DFT results

DFT (r2SCAN) predicts that BaPt5Si2 (Immm) has an elastic modulus c44 of 44.3 GPa, an elastic modulus c55 of 82.1 GPa and an elastic modulus c66 of 57.2 GPa.

r2SCAN+rVV10 gives La4GePSe2 (P2/m) an elastic modulus c46 of 20.8 GPa.

DFT (r2SCAN) gives Ba3Rh2ZrO9 (P6_3/mmc) an elastic modulus c11 of 229 GPa, an elastic modulus c12 of 92.4 GPa, an elastic modulus c13 of 92.0 GPa, an elastic modulus c33 of 269 GPa and an elastic modulus c44 of 52.2 GPa.

r2SCAN+rVV10 gives AgNbO(SeO3)2 (Cmcm) an elastic modulus c44 of 58.3 GPa, an elastic modulus c55 of 44.5 GPa and an elastic modulus c66 of 34.5 GPa.

DFT (r2SCAN) gives LaAg2Al3 (P6/mmm) an elastic modulus c11 of 150 GPa, an elastic modulus c12 of 59.0 GPa, an elastic modulus c13 of 54.6 GPa, an elastic modulus c33 of 171 GPa and an elastic modulus c44 of 57.9 GPa.

DFT (r2SCAN) predicts that Sc6RuBi2 (P-62m) has an elastic modulus c11 of 122 GPa, an elastic modulus c12 of 56.8 GPa, an elastic modulus c13 of 49.9 GPa, an elastic modulus c33 of 113 GPa and an elastic modulus c44 of 51.7 GPa.

DFT (r2SCAN) gives Ag2TiTe3O12 (C2/m) an elastic modulus c44 of 79.9 GPa, an elastic modulus c55 of 71.3 GPa, an elastic modulus c66 of 91.8 GPa, an elastic modulus c15 of -19.0 GPa, an elastic modulus c25 of 5.3 GPa and an elastic modulus c35 of -1.2 GPa.

DFT (r2SCAN) gives FeCoB2 (Pmc2_1) an elastic modulus c11 of 495 GPa, an elastic modulus c12 of 196 GPa, an elastic modulus c13 of 213 GPa, an elastic modulus c22 of 479 GPa, an elastic modulus c23 of 172 GPa and an elastic modulus c33 of 387 GPa.

r2SCAN+rVV10 predicts that 1T-Gd2CCl2 has an elastic modulus c11 of 130 GPa, an elastic modulus c12 of 37.0 GPa, an elastic modulus c13 of 13.1 GPa, an elastic modulus c33 of 40.4 GPa, an elastic modulus c44 of 9.7 GPa and an elastic modulus c14 of 0.2 GPa.

DFT (r2SCAN) gives FeRu6Ga5 (Cmmm) an elastic modulus c44 of 130 GPa, an elastic modulus c55 of 134 GPa and an elastic modulus c66 of 82.0 GPa.

DFT (r2SCAN) predicts that LaSc3 (P-6m2) has an elastic modulus c11 of 77.2 GPa, an elastic modulus c12 of 29.7 GPa, an elastic modulus c13 of 28.0 GPa, an elastic modulus c33 of 72.5 GPa and an elastic modulus c44 of 17.7 GPa.

r2SCAN+rVV10 predicts that C11H15N5S (P-1) has an elastic modulus c11 of 42.9 GPa, an elastic modulus c12 of 10.8 GPa, an elastic modulus c13 of 9.5 GPa, an elastic modulus c22 of 25.2 GPa, an elastic modulus c23 of 11.7 GPa and an elastic modulus c33 of 15.0 GPa.

r2SCAN+U gives Mn3O5F (P-1) an elastic modulus c24 of -42.9 GPa, an elastic modulus c25 of -6.3 GPa, an elastic modulus c26 of 0.0 GPa, an elastic modulus c34 of 10.7 GPa, an elastic modulus c35 of 10.1 GPa and an elastic modulus c36 of 27.1 GPa.

r2SCAN+rVV10 predicts that Hg3BeTe4 (I-42m) has an elastic modulus c11 of 62.4 GPa, an elastic modulus c12 of 39.8 GPa, an elastic modulus c13 of 40.0 GPa, an elastic modulus c33 of 61.0 GPa, an elastic modulus c44 of 24.1 GPa and an elastic modulus c66 of 25.4 GPa.

DFT (r2SCAN) gives Ca2NiPt3Ge4 (P-4m2) an elastic modulus c11 of 158 GPa, an elastic modulus c12 of 73.1 GPa, an elastic modulus c13 of 108 GPa, an elastic modulus c33 of 169 GPa, an elastic modulus c44 of 35.7 GPa and an elastic modulus c66 of 16.7 GPa.

r2SCAN+U predicts that BiNiSc2O6 (R3) has an elastic modulus c15 of 6.5 GPa.

DFT (r2SCAN) predicts that HfZrSi4 (Amm2) has an elastic modulus c44 of 116 GPa, an elastic modulus c55 of 112 GPa and an elastic modulus c66 of 126 GPa.

DFT (r2SCAN) predicts that Sc4AsSe3 (Cmmm) has an elastic modulus c11 of 150 GPa, an elastic modulus c12 of 29.2 GPa, an elastic modulus c13 of 79.3 GPa, an elastic modulus c22 of 196 GPa, an elastic modulus c23 of 31.3 GPa and an elastic modulus c33 of 151 GPa.

DFT (r2SCAN) predicts that Ti7In3 (C2/m) has an elastic modulus c11 of 187 GPa, an elastic modulus c12 of 88.3 GPa, an elastic modulus c13 of 37.4 GPa, an elastic modulus c22 of 132 GPa, an elastic modulus c23 of 85.1 GPa and an elastic modulus c33 of 183 GPa.

DFT (r2SCAN) gives Sr3Al3Ge2 (Cmcm) an elastic modulus c11 of 101 GPa, an elastic modulus c12 of 24.3 GPa, an elastic modulus c13 of 25.7 GPa, an elastic modulus c22 of 76.2 GPa, an elastic modulus c23 of 25.0 GPa and an elastic modulus c33 of 78.5 GPa.

r2SCAN+rVV10 gives C22H24O16Sm2 (P-1) an elastic modulus c45 of -0.8 GPa, an elastic modulus c46 of 1.8 GPa and an elastic modulus c56 of -0.7 GPa.

DFT (r2SCAN) gives MgPd4Zn (C2/m) an elastic modulus c44 of 60.3 GPa, an elastic modulus c55 of 65.6 GPa, an elastic modulus c66 of 81.9 GPa, an elastic modulus c15 of -30.2 GPa, an elastic modulus c25 of 9.5 GPa and an elastic modulus c35 of 23.7 GPa.

DFT (r2SCAN) predicts that Hf5Pd9P7 (Amm2) has an elastic modulus c44 of 48.1 GPa, an elastic modulus c55 of 71.8 GPa and an elastic modulus c66 of 73.7 GPa.

r2SCAN+rVV10 gives Ba3SbP (P2_1/c) an elastic modulus c46 of 2.8 GPa.